r2SCAN ΔSCF on r2SCAN+rVV10 geometries gives a surface Hf atom (bonded to 5 O, and to F of the adsorbate; 0.9 Å below the adsorbate-free surface's top heavy atom; one of 2 alike) beside reacted XeF2 (split into Xe (on Hf) and 2 × F (on Hf)) on bare monoclinic HfO2(001) (coverage 0.95 per nm²) (remark: its lab check passed, but had no case like this; the surface is metastable, as it has a lower form; other products may be lower; less sure for a transition metal in a compound) a hafnium 4f7/2 core-electron binding energy shift (ΔCEBE) from the same level in the substrate of -0.17 eV, an initial-state component of the Hf 4f7/2 binding energy shift with respect to the substrate line of -0.38 eV and a final-state contribution to the Hf 4f7/2 core-level shift relative to the substrate peak of 0.21 eV.